First-principles data

YPd$_2$Sn (space group P2$_1$/m, #11)
functional: r2SCAN meta-GGA
formation energy: -0.89 eV per atom

MgPtSi (space group Pnma)
functional: r2SCAN meta-GGA
formation energy: -0.77 eV per atom

Rh$_5$Pd (space group P4/mmm, #123)
functional: r2SCAN meta-GGA
formation energy: 0.04 eV per atom

Nb$_5$Pd$_2$ (space group I4/mmm, #139)
functional: r2SCAN meta-GGA
formation energy: -0.19 eV per atom

Ba$_5$Hf$_2$N$_6$ (space group P$\bar{1}$, #2)
functional: r2SCAN meta-GGA
formation energy: -1.22 eV per atom

Sm$_2$Re$_3$Si$_5$ (space group P4/mnc, #128)
functional: r2SCAN meta-GGA
formation energy: -0.62 eV per atom

MgTiRuIr (space group F-43m)
functional: r2SCAN meta-GGA
formation energy: -0.62 eV per atom

K$_2$BiF$_5$ (space group Pnma, #62)
functional: r2SCAN meta-GGA
formation energy: -2.84 eV per atom

Ca$_2$FeRhSn$_4$ (space group Amm2, #38)
functional: r2SCAN meta-GGA
formation energy: -0.45 eV per atom

ErY$_3$S$_6$ (space group R$\bar{3}$, #148)
functional: r²SCAN+rVV10
formation energy: -2.39 eV per atom

La$_6$FeAu$_2$ (space group P2$_1$/c, #14)
functional: r2SCAN meta-GGA
formation energy: -0.32 eV per atom

Mg$_8$Pt$_4$B (space group Fd$\bar{3}$m, #227)
functional: r2SCAN meta-GGA
formation energy: -0.70 eV per atom